First-principles data

compound	symmetry	functional	result
HoPd2Ge2	I4/mmm	r2SCAN meta-GGA	Im ε_inter at ħω = 3 eV 9.1; Im ε_inter at ħω = 5 eV 8.1
Na4In3AsS8	R-3m	r2SCAN meta-GGA	NN As–S separation 2.62 Å; NN In–S separation 2.63 Å; NN Na–S separation 2.87 Å